DFT results

According to r²SCAN+rVV10, AlGeSe (P-3m1, no. 164) has a heat of formation of -0.58 eV atom⁻¹. At the HSE06 level, Zn4MnO2N3 (P1) shows a computed direct band gap of 2.23 eV.